When the (100) surface of BaAu2GaAl [P4/nmm] (4.6 Å film) is calculated with HSE06, the work function Φ is 3.3 eV.
When Hf₂ZnSi [P2₁/m, #11] is calculated with PBEsol, the E_f is -0.6 eV per atom.
When neutral Ni on the Pd site (NiPd) (site 3 of 3) in Pd₃NiSi₄ [Pm, #6] (supercell size: 32 atoms, reference: pure elements) is calculated with rev-vdW-DF2 (remark: doubtful: it includes the strain energy of another functional's geometry), the formation energy is 0.1 eV.
We ran PBEsol on SrLa₇ [Immm, #71] and found that its atomic volume is 36 A^3/atom.
We ran r2SCAN on Pd₂Au₃CuSn₆ [C2/m, #12] and found that its E_f is -0.2 eV per atom.
When a 2D sheet of AsP₅ is calculated with HSEsol (remark: doubtful), the VBM depth below vacuum is 5.4 eV.
We ran HSE06 on CsYZnSe₃ [Cmcm, #63] and found that its calculated maximum gap around the Fermi energy is 3.111 eV and its calculated occupied-unoccupied gap is 3.111 eV. Experimentally, it has a band gap of 2.29 eV (orthorhombic, single crystal, (001) face).
We ran PBEsol on the (112̄0) facet of BaSrBiAt [R3m, #160] (10.0 Å thick film) and found that its CBM depth below vacuum is 2.8 eV.
We ran PBEsol on half-Heusler TaIrGe and found that its direction-averaged hole mass m_h (harmonic mean) is 0.650 m_0, its Hill shear modulus is 81.52 GPa, its VRH-averaged elastic modulus E is 217.2 GPa, its elastic tensor component C11 is 294.7 GPa and its elastic tensor component C12 is 176.6 GPa.
When a Ta dopant on a Zr site (TaZr) in zirconium tungstate [Pmn2₁, #31] (1 out of 4) is calculated with BLYP (remark: doubtful: it includes the strain energy of another functional's geometry), the ΔE_sub is 2.6 eV.
When the (010) surface of Ge3Si [P21/m] (11.8 Å film, hydrogen-capped) is calculated with LAK, the CBM depth below vacuum is 3.1 eV.
We ran PBEsol on the (110) facet of Mg₅Pd₄In₄ [I4/m, #87] (8.6 Å thick film) and found that its work function Φ is 4.0 eV.
When a Mn dopant on a Ru site (MnRu) in SrRu₂SiP [I4mm, #107] (1 out of 10) is calculated with HSE06, the N(E) within ~0.4 eV of E_F is 0.275 states/eV per atom, the spin polarization near the Fermi level is -9.20 %, the net spin magnetisation per cell is 3.739 μ_B and the max. atomic spin moment m_s is 3.893 μ_B.
We ran HISS on CoPd₃Ni₄ [I4/mmm, #139] and found that its calculated E_g is 0.0 eV.
When the (010) facet of FeCo₆Ni₂ [Immm, #71] (11.0 Å thick film) is calculated with r2SCAN, the magnetization M is 1.7 Bohr magnetons per atom.
When a neutral vacant Sc site (VSc) (14-fold site) in Y₂Sc₂O [P4/mmm, #123] (periodic cell with 30 atoms) is calculated with TM, the N(E) within ~0.4 eV of E_F is 1.218 states/eV per atom.
When neutral Sr on the Pt site (SrPt) in BaSrPtZn [R3m, #160] (periodic cell with 28 atoms) is calculated with BEEF-vdW, the N(E) within ~0.4 eV of E_F is 0.825 states/eV per atom.
When BaCa₄Te₅ [C2/m, #12] is calculated with PET-OMat-S (machine-learned potential), the lowest optical phonon frequency at Γ (imaginary shown as negative) is 51.25 1/cm.
When a Pd dopant on a Ta site (PdTa) in D022 tantalum trialuminide [I4/mmm, #139] (1 out of 9) is calculated with OFR2 (remark: doubtful: it includes the strain energy of another functional's geometry), the ΔE_sub is 0.4 eV.
We ran HSE06 on Ca₄AgAu₂Bi [R3̄m, #166] and found that its atomic volume is 27 A^3/atom.
When neutral Al on the Lu site (AlLu) in LuCuAl [P31m, #157] (periodic cell with 27 atoms) is calculated with PBEsol, the N(E) within ~0.4 eV of E_F is 0.480 states/eV per atom.
We ran mTASK on the (100) facet of Mn₃Al₂B₂ [Cmmm, #65] (5.7 Å thick film) and found that its N(E) within ~0.2 eV of E_F is 0.339 states/eV per atom and its spin polarization near the Fermi level is -11.56 %.
We ran SOGGA11-X on Mg₂Cd₂Zn₂Se₅S [C2, #5] and found that its calculated E_g is 4.1 eV.
When Cd₄SnS₃Te₂ [R3m, #160] is calculated with r2SCAN, the E_f is -0.5 eV per atom.
We ran HSE06 on Li₄CuNBr₂ [Immm, #71] and found that its calculated maximum gap around the Fermi energy is 2.465 eV and its calculated occupied-unoccupied gap is 2.465 eV.
We ran OFR2 on CsCl-type CoSi [Pm-3m] and found that its N(E) within ~0.4 eV of E_F is 0.612 states/eV per atom, its spin polarization near the Fermi level is -54.27 % and its max. atomic spin moment m_s is 0.670 μ_B.
We ran HSE06 on the (010) surface of SrSnS2 [Cm] (11.7 Å film) and found that its CBM depth below vacuum is 2.1 eV.
We ran r2SCAN on a Nb dopant on a Ti site (NbTi) in L12 TiPd₃ [Pm3̄m, #221] (1 out of 8) and found that its cell length a is 3.900 Å, its average bond length at the dopant site (12 nearest neighbors) is 2.762 Å and its change in average atomic volume is 0.536 %.
When the (10-10) surface of LaScNi2Ga2 [P-3m1] (3.7 Å film) is calculated with HSE06, the work function Φ is 4.3 eV.
When UAl3 [Pm-3m] is calculated with MS-PBEl (remark: not the ground state; doubtful), the ⟨v_F⟩ is 2.008 10⁵ m/s.
We ran RS-DDH on thortveitite (scandium pyrosilicate) and found that its calculated maximum gap around the Fermi energy is 7.394 eV and its calculated occupied-unoccupied gap is 7.394 eV.
We ran r2SCAN on Ru₂PtNi [R3m, #160] and found that its atomic volume is 13 A^3/atom.